DFT results

Q: What does r²SCAN give for Zn₁₉S₁₈ (101̄1) in P3m1, No. 156 (remark: may be polar)?
A: The surface energy σ is 0.96 J m⁻².

Task: estimate the r²SCAN result for CaIrIn₄ (101) in Pmma, No. 51.
Answer: surface energy σ 0.90 J m⁻²

Task: estimate the r²SCAN result for ScAg₃Hg₂ (001) in C2/m, No. 12.
Answer: ΔE_H* (r2SCAN) 0.15 eV, ΔE_CO* (r2SCAN) -0.96 eV and r2SCAN adsorption energy of H relative to that of CO 1.10 eV

Q: What does r²SCAN give for CsHf₂N₃ in Cmc2₁, No. 36?
A: The crystallographic density Dx is 8.07 g/cc, the energy relative to competing phases is 53 meV atom⁻¹ and the cohesive energy is 6.05 eV/atom.